Computed values

Q: What does HSE06 on r2SCAN+rVV10 geometries give for bilayer α-In2Se3 with AbBcA BaCcB stacking (tetrahedral sides facing away from each other) (anion sites in capitals, lowest plane first, at a biaxial strain of +4%) (remark: not checked against measurements)?
A: The calculated energy band gap is 0.91 eV.

Task: estimate the r²SCAN result for O at an interstitial site in amorphous In-Ga oxide (In:Ga = 1:2 at. ratio) (at a site where it rests at charge 0 as a peroxide ion, with O bonded to Ga at 1.95 Å, In at 2.31 Å, In at 2.54 Å, and O bonded to In at 2.19 Å, In at 2.22 Å, In at 2.49 Å) (remark: a learned potential made the glass; not checked against measurements, and a related check on crystals missed; the RPA puts such levels lower in energy; one site in one model).
Answer: (2-/0) CTL below the CBM 1.24 eV

Task: estimate the r²SCAN result for the polar Pca2₁ phase of HfO2 with 12.5 cat.% Gd and compensating vacancies on 3.12% of O sites ((001)-oriented film, ε = 0% (biaxial), one Hf28Gd4O62 special quasirandom structure, monodomain, x1 along the long cell axis, x3 along P referenced to fluorite) (remark: not checked against measurements).
Answer: d33,f (clamped film, out-of-plane) -2.15 pm/V

Task: estimate the RPBE result for CO adsorbate on a clean TiN(100) substrate (molecularly adsorbed at 0.86 per nm²) (remark: the same calculation in r2SCAN+rVV10 missed its lab check; the program warned about an electronic state).
Answer: electronic adsorption energy ΔE_ads, exothermic negative -0.51 eV

Task: estimate the r2SCAN+rVV10//rev-vdW-DF2 result for the CCHCHCCCO/Rh(211) adsorption system (remark: the same calculation in rev-vdW-DF2 missed its lab check; the slab's lower magnetic state isn't used).
Answer: ΔEf (vs. CH4(g), H2O(g), H2(g)) 7.29 eV

Q: What does rev-vdW-DF2 give for the reaction 5 Mo((CH3)3CN)2(N(CH3)2)2(g) + 3 SiCl4(g) → Mo5Si3(s) + 10 CH3C(CH2)CH3(g) + 10 CH3NCH2(g) + 4 H2(g) + 5 N2(g) + 12 HCl(g) (remark: this method missed its lab check, putting depositions too far uphill)?
A: The reaction energy (electronic) is 25.65 eV, the ΔG at 200 °C with each gas at 1 bar is -1.70 eV, the ΔG at 300 °C with each gas at 1 bar is -6.62 eV and the ΔG at 400 °C with each gas at 1 bar is -11.54 eV.

Task: estimate the ωB97X-D3(BJ) result for gaseous AlH(OEt) (name: ethoxohydridoaluminium).
Answer: center-to-ligand Al-H separation 1.601 Å, distance between the aluminum and oxygen atoms 1.691 Å and angle subtended at Al by H and O 114 deg

Task: estimate the LAK on r2SCAN geometries result for an O atom (bonded to 3 In; 2.91 Å from the defect) at an O vacancy (charge 0; the missing O was bonded to 3 In; nearest metals In at 1.7 Å, In at 1.8 Å, In at 2.8 Å, In at 3.3 Å and In at 3.7 Å) in amorphous InZnO_x (In/Zn = 2/1) (remark: such values missed their lab check; a learned potential made the glass).
Answer: C_Q (e²qQ/h) of ¹⁷O 2.40 MHz

Q: What does r²SCAN give for an O atom (bonded to 4 Zn at 1.94 to 2.14 Å) in amorphous InZnO_x (In/Zn = 1/5) (defect-free quenched configuration #1) (remark: such values missed their lab check; a learned potential made the glass)?
A: The C_Q (e²qQ/h) of ¹⁷O is -2.06 MHz and the η (EFG) is 0.64.

Q: What does r2SCAN + spin-orbit coupling + Boltzmann transport with a constant relaxation time give for Y5Ge3C in P63/mcm (at the r2SCAN equilibrium geometry) (remark: the same calculation in r2SCAN missed its lab check on Hall coefficients for a constant mean free path; so anisotropic that a polycrystal's value can lie far from the mean)?
A: The ordinary low-field Hall coefficient RH for B ∥ a at 295 K (negative for electrons) is 7.55 ×10⁻¹⁰ m³/C, the low-field ordinary Hall coefficient RH at 295 K for B ∥ c is -54.9 ×10⁻¹⁰ m³/C and the direction-averaged initial slope dρ_H/dB of the ordinary Hall resistivity at 295 K (negative if electron-like) is -13.3 ×10⁻¹⁰ m³/C.

Q: What does GGA-PBEsol give for wurtzite AlN alloyed with In at 8.33% of the cation sites ((0001) thin film under -3% biaxial strain, one quasirandom Al44In4N48 supercell) (remark: the same calculation in r2SCAN+rVV10 missed its lab check)?
A: The ε∞ (E ⊥ c) is 4.68 and the electronic contribution-only relative permittivity ε∞,33, 3 ∥ c is 5.00.

Q: What does TASK give for an O vacancy near the nitrided SiO2/4H-SiC interface (polar faces) (in a-SiO2 at a distance of 3.0 Å from interface 1, where the 4H-SiC (0001) Si face meets nitrided SiO2, position coordinated to 2 Si) (remark: one site in one model; a metastable level in HSE06; the same calculation in HSE06 missed its lab check)?
A: The Fermi level above the 4H-SiC VBM at which charge states +1 and 0 have equal formation energy is 0.01 eV.

Task: estimate the GGA-PBEsol result for a single Ru adatom on Cu(100) with 0.25 ML Mn substituted into the top layer (remark: not checked against measurements; functionals disagree on its spin; the added element's arrangement is assumed).
Answer: minimum activation energy for surface diffusion by hopping 1.134 eV and E_exch, barrier for swapping with a top-layer atom 0.852 eV

Task: estimate the DD-r2SCAN result for substitutional Ge on the Si site (Ge_Si) in beta-Si3N4 (net magnetization 1 μB (q = -1), 0 μB (q = -2)) (remark: one charge is never the lowest (negative U); it has rearranged away from the named sites; such values missed their lab check).
Answer: E_opt (vertical), electron photoionization to the conduction band from charge -2 4.31 eV and vertical emission energy for recombination of a valence band hole with the defect in charge state -2 2.64 eV

Q: What does LC-ωPBE-D3(BJ)/SMD//B3LYP-D4 give for the aqueous cleavage of the Si-O bond of SiF2-O in the ring SiF2O(SiH2O) (a cluster model of strained SiO2) by F⁻ (explicit solvation by 3 further H2O, 1 mol dm⁻³ etchant, by an associative mechanism) (remark: this method missed its lab check; the change with temperature is unreliable; rough, as its top isn't a saddle)?
A: The log₁₀(k_TST/s⁻¹) per bond (80 °C, [etchant] = 1 M) is 5.3.

Q: What does PBEsol on HSE06 geometries give for a complex of substitutional Al on the Ga site and a N self-interstitial (Al_Ga–N_i) in α-GaN (net charge +1, S = 1 spin state, roughly Cs-symmetric) (remark: such values missed their lab check; not corrected for spin contamination; values under 150 MHz may be the supercell's)?
A: The spin-spin contribution to the zero-field splitting D is 14922 MHz and the unsigned ZFS E value (electron spin dipolar term only) is 16 MHz.

Task: estimate the r2SCAN on HSE06 geometries result for Cd in an interstitial position (Cd_i) in diamond cubic Si in Fd-3m (charge +1, spin 1/2, about Td symmetry, nucleus: Si with 4 Si at 2.34 to 2.47 Å and 1 Cd at 2.54 Å, 2.54 Å from the atom with the most spin, mean of 4 alike) (remark: this charge is never the stable one; probably depends on the cell's size).
Answer: Voronoi atomic spin population ρ 0.024 electrons

Q: What does harmonic transition-state theory on RPBE//rev-vdW-DF2 give for CHNH2* → CHNH* + H* on the Si-terminated tetragonal MoSi2(112) surface?
A: The base-10 logarithm of the per-site reverse rate constant in s⁻¹ at 300 °C and unit coverages is 1.3.

Task: estimate the r2SCAN on a learned potential's geometries result for an excess hydrogen atom in a-Ta50N32O18 (mean of the per-cell values) (remark: a learned potential made the glass; too high, as those sites weren't relaxed in DFT).
Answer: median energy of its other sites above the most stable 1.31 eV

Task: estimate the non-spin-polarized r2SCAN+rVV10//rev-vdW-DF2 result for CH3I(a) → CH3(a) + I(a) on the Ir(111) facet (remark: the same calculation in rev-vdW-DF2 missed its lab check; these minima needn't be the lowest).
Answer: forward barrier height from the neighboring reactant-side minimum to the saddle point 0.485 eV and transition-state energy relative to the local minimum just after it on the reaction path 1.994 eV

Task: estimate the PBE0-D3(BJ) result for the gas-phase reaction ZnMe2(OMe2) → ZnMe2 + Me2O (remark: not checked against measurements).
Answer: DH_298 (bond dissociation enthalpy) 21.5 kJ mol⁻¹ and entropy of reaction at 298 K and 1 bar 136 J/(mol K)

Task: estimate the LAK on r2SCAN geometries result for InGaZnO4:Zr (R3m, 11.1% substitution on the Ga site, [Zr] = 1.4×10²¹ cm⁻³) (crystal with separate Ga and Zn layers, neutral dopants in a periodic supercell, undoped r2SCAN lattice parameters, without SOC) (remark: not checked against measurements).
Answer: electron–dopant scattering potential (rms matrix element × cell volume) for states 0.73 Å⁻¹ apart and 1.51 eV from the band edge 48 eV Å³

Task: estimate the HSE06-D3(BJ)//r2SCAN+rVV10 result for the reaction B(CH3)3(g) → B(CH3)2* + CH3* (dissociative adsorption; B(CH3)2 goes to the C atom and CH3 to the Si atom) at an atom of a step's edge and the lower terrace's nearest (bare Si and bare C) on bilayer-stepped 4H-SiC(000-1), otherwise H-saturated (2.62 nm² slab cell) (remark: not checked against measurements).
Answer: overall reaction energy, from the separated reactants to the product -2.27 eV

Task: estimate the rev-vdW-DF2//r2SCAN+rVV10 result for SiMe3(NMe2) adsorbed on amorphous Al2O3 with 7.2 F per nm² (molecularly adsorbed at 0.90 per nm²) (remark: not checked against measurements; one small patch, and a learned potential made the glass; the surface is metastable, as it has a lower form; a bond of the surface opens).
Answer: electronic adsorption energy ΔE_ads, exothermic negative -1.76 eV

Q: What does r²SCAN give for a Zn atom (bonded to 4 O; 3.89 Å from the defect) at an O vacancy holding one H (charge -1; as H on metal; the missing O was bonded to 2 In, 1 Ga and 1 Zn; nearest metals Ga at 1.8 Å, Zn at 1.9 Å, In at 2.3 Å, In at 3.5 Å and In at 3.6 Å) in amorphous InGaZnO4 (cooled at 270 K/ps) (remark: not checked against measurements; a learned potential made the glass; metals trap two of the electrons, and in HSE06 such forms are almost never as stable as charge +1; includes a lasting rearrangement of the glass; without the cell's charged background, about 0.2 eV higher per unit of positive charge; with the core hole its sign may differ)?
A: The Zn 1s XPS binding energy shift (initial-state approximation) referenced to the mean of all Zn sites in the defect-free film is -0.21 eV and the change in the atom's initial-state Zn 1s binding energy on introducing the defect is 0.02 eV.

Task: estimate the r2SCAN+rVV10 result for GaMe3 adsorbed on bare β-Ga2O3(010) (coverage 0.73 per nm², reacted: split into GaC2H6 (on O) and CH3 (on Ga), 1 Ga-C bond opened) (remark: not checked against measurements; the surface is metastable, as it has a lower form; other products may be lower).
Answer: energy of reactive adsorption from the gas phase, negative for exothermic adsorption -3.57 eV

Task: estimate the harmonic transition-state theory on optB88-vdW//rev-vdW-DF2 result for SiHCl(a) → SiH(a) + Cl(a) on the Ru(0001) facet (remark: the same calculation in rev-vdW-DF2 missed its lab check on barriers; the barrier may be far too high, as the path may not begin at the reactant's lowest pose).
Answer: 200 °C forward rate constant, log10(k/s⁻¹) 9.0, 300 °C forward rate constant, log10(k/s⁻¹) 9.6, 400 °C forward rate constant, log10(k/s⁻¹) 10.1 and base-10 logarithm of the per-site reverse rate constant in s⁻¹ at 300 °C and unit coverages 6.2

Q: What does r2SCAN+rVV10 give for the band of the umbrella of CH3 bonded to N (mixed with the antisymmetric deformation of CH3 bonded to Si; 2 modes per cell) at the reacting site before the step O-H* + O-SiMe2(NMe2)* → (O)2SiMe2* + HNMe2 (earlier: SiMe2(NMe2)2 binds at O-H and loses NMe2 as HNMe2) on amorphous SiO2 slab bearing 4.1 OH per square nanometer of surface (lateral cell size 1.5 nm²) (remark: such values missed their lab check in r2SCAN+rVV10; one small patch, and a learned potential made the glass)?
A: The harmonic vibrational frequency (intensity-weighted average) is 1443 cm^-1 and the ω_harm (D in place of H) is 1082 cm^-1.

Task: estimate the HSE06 on r2SCAN geometries result for P63mc 4H-SiC with 2.78% Ga occupancy of the C sublattice (1.3×10²¹ cm⁻³) (periodic neutral impurity centers of 3m symmetry, hexagonal site with a first shell of 4 Si, pristine r2SCAN lattice vectors, non-SOC calculation) (remark: not checked against measurements; another form is close in energy, and other methods may prefer it; the valence band edge is ill-defined).
Answer: calculated mean energy of the third-lowest minority-spin impurity band in the gap (above the valence band edge) 1.82 eV, calculated bottom of the third-lowest minority-spin impurity band in the gap (above the valence band edge) 1.75 eV, calculated top of the third-lowest minority-spin impurity band in the gap (above the valence band edge) 2.06 eV, filling of the third-lowest minority-spin impurity band in the gap 25 %, share on Ga of the third-lowest minority-spin impurity band in the gap 31 % and share on Ga's neighbors of the third-lowest minority-spin impurity band in the gap 26 %

Q: What does r2SCAN+rVV10 give for an unsupported 8-cation-layer (001) slab cleaved from ferroelectric o-ZrO2 (Pca21) (polar axis [001], clean surfaces, cell relaxed in plane, unrelaxed areas, surfaces named by the polarization before relaxation) (remark: not checked against measurements; the film left that phase as it relaxed, and what it became depends on the search)?
A: The layer-averaged cation Bader charge (cation layer 1, numbered from the positive face of the polarisation) is 2.61 e, the layer-averaged cation Bader charge (cation layer 2, numbered from the positive face of the polarisation) is 2.67 e, the layer-averaged cation Bader charge (cation layer 3, numbered from the positive face of the polarisation) is 2.67 e, the layer-averaged cation Bader charge (cation layer 4, numbered from the positive face of the polarisation) is 2.67 e, the layer-averaged cation Bader charge (cation layer 5, numbered from the positive face of the polarisation) is 2.67 e and the layer-averaged cation Bader charge (cation layer 6, numbered from the positive face of the polarisation) is 2.67 e.

Q: What does ωB97M-V//r2SCAN+rVV10 give for MeNH2 adsorbed on amorphous HfO2 with 6.7 OH per nm² (molecularly adsorbed at 0.84 per nm²) (remark: not checked against measurements; one small patch, and a learned potential made the glass)?
A: The electronic adsorption energy ΔE_ads, exothermic negative is -1.29 eV.

Task: estimate the PBEsol + Landauer transport result for the bcc Mo(001) / Al-terminated CsCl-type NiAl(001) junction (bottom-up sequence, lattice matching 4:5 (surface cells), largest strain 0.8%, in-plane rotation of close-packed rows 27° per successive crystal) (remark: the same calculation in r2SCAN missed its lab check on sharp joins of pure metals; an idealized interface).
Answer: AR 1.82 fΩ m², average reflection probability R for electrons incident from the lower Mo side 70.7 %, mean reflection probability, electrons incident from upper NiAl 63.3 % and Landauer conductance per unit cross-sectional area 0.3690 ×10¹⁵ S/m²